First-principles data

formula & symmetry & case & functional & calculated electronic band gap [eV] \\
\hline
Mg2Zn3SSe4 & R3m & - & r²SCAN+SOC & 2.0 \\
SrCaPtAl & R3m & (11-20) surface, 10.8 Å film & hybrid DFT (HSE06) & 0.0 \\